H-covered Ge(111), reaction SiH3CH3(g) + H* → SiH2CH3* + H2(g) (exchange with a surface group; the two bonds swap partners) at a surface Ge atom, 1.25 nm² surface cell by ωB97M-V//r2SCAN+rVV10 (remark: not checked against measurements) => pre-reaction adsorption energy, negative when bound -0.22 eV, ΔE_rxn from the separated reactants to the separated products -0.31 eV, reaction energy ΔE, separated reactants → adsorbed products (before desorption) -0.35 eV, E_des of the gaseous product 0.04 eV
α-cristobalite SiO2(101) with 4.9 single silanols per nm², reaction O-SiMe2Cl* + NH3 → O-SiMe2(NH2)* + HCl (co-reactant's ligand exchange; following O-H* + SiMe2Cl2 → O-SiMe2Cl* + HCl; the grafted Si is bonded to one O of the surface), 1.63 nm² cell by r2SCAN+rVV10 (remark: not checked against measurements) => reactant E_ad (negative for exothermic adsorption) -0.69 eV, ΔE_rxn (separated reactants → separated products) 0.34 eV, final-state energy with the by-product desorbed, referenced to the isolated reactants (best site found) 0.26 eV, ΔE (separated reactants → adsorbed products, before desorption) -0.19 eV, desorption energy E_des of the gaseous product 0.53 eV
β-Si3N4(0001) (NH2: 6.0 nm⁻², NH: 6.0 nm⁻²), etch step (*N)2(*NH)SiBr + HF(g) → (*N)2SiBrF···*NH2 (HF adding across the Si-N back bond (to *NH)), 1.50 nm² surface cell by rev-vdW-DF2//r2SCAN+rVV10 (remark: not checked against measurements) => initial-state adsorption energy E_ad (negative for binding) -0.77 eV
hydroxylated monoclinic HfO2(-111) surface with terminal and bridging OH densities of 2.3 and 2.3 nm⁻², respectively, reaction O-H* + Sb(NMe2)3 → O-Sb(NMe2)2* + HNMe2 (first ligand exchange), 1.31 nm² surface cell by rev-vdW-DF2//r2SCAN+rVV10 (remark: not checked against measurements) => pre-reaction adsorption energy, negative when bound -1.48 eV, ΔE_rxn from the separated reactants to the separated products -1.52 eV, best-site reaction energy including product desorption, from separated reactants to separated products (best of the sites found) -1.98 eV, reaction energy ΔE, separated reactants → adsorbed products (before desorption) -1.67 eV, E_des of the gaseous product 0.16 eV
Si(100)-2×1 slab with the dangling bond of every dimer atom saturated by one H, reaction Si-H* + Ge(OEt)4 → Si-Ge(OEt)3* + EtOH (ligand exchange on a hydrogen-ended surface), 1.18 nm² supercell by RPBE//r2SCAN+rVV10 (remark: not checked against measurements) => reactant E_ad (negative for exothermic adsorption) 0.46 eV, ΔE_rxn (separated reactants → separated products) 0.13 eV, final-state energy with the by-product desorbed, referenced to the isolated reactants (best site found) 0.11 eV, ΔE (separated reactants → adsorbed products, before desorption) 0.49 eV, desorption energy E_des of the gaseous product -0.36 eV
(110) MgF2, ligand transfer F* + GeCl4 → Cl* + GeFCl3, which hands Cl to a top Mg atom (originally bonded to 5 F), 1.58 nm² surface cell by r2SCAN+rVV10 (remark: not checked against measurements) => binding energy of the reactant on the surface before reaction (negative if bound) -0.77 eV
clean AlN (10-10), reaction In(CH3)3(g) → In(CH3)2* + CH3* (dissociative adsorption; In(CH3)2 goes to the N atom and CH3 to the Al atom) at two top atoms that face each other across a trough (bare Al and bare N), 1.23 nm² surface cell by r2SCAN+rVV10 (remark: not checked against measurements) => pre-reaction adsorption energy, negative when bound -2.35 eV, reaction energy relative to the separated reactants -2.55 eV
fluorinated α-Al2O3(0001) with 15.3 F/nm², ligand transfer F* + SnCl4 → Cl* + SnFCl3, which hands Cl to a top Al atom (originally bonded to 3 O and 3 F), 1.37 nm² surface cell by HSE06-D3(BJ)//r2SCAN+rVV10 (remark: not checked against measurements) => binding energy of the reactant on the surface before reaction (negative if bound) -0.51 eV, ΔE_rxn (separated reactants → separated products, lowest-energy surface configuration found) 1.38 eV